According to DFT (PBEsol), the band of the bend of SiH bonded to three Si (mixed with the rock of BH2 bonded to Si; 7 modes per cell) at the reacting site after the step BH3(g) → BH2* + H* (at two bonded surface atoms (bare Si and bare Si)) on Si(110) slab with H atoms on the remaining surface sites (simulation cell of 1.3 nm²) (remark: not checked against measurements; the product may have lower forms) has an infrared intensity I⊥ (per cell, field perpendicular to the surface plane) of 2.2 km/mol. At the DFT (PBEsol) level, the band of the antisymmetric Si-O stretch of O bonded to C and Si (mixed with the skeletal bend at Si bonded to C and three O; one mode per cell) at the reacting site after the step O-H* + SiPh(OMe)3 → O-SiPh(OMe)2* + MeOH on amorphous SiO2 with a surface OH density of 4.1 nm⁻² (simulation cell of 1.5 nm²) (remark: not checked against measurements; one small patch, and a learned potential made the glass; the product may have lower forms; rough, from few k-points) shows a sum of the two in-plane components of the infrared intensity per cell of 180 km/mol.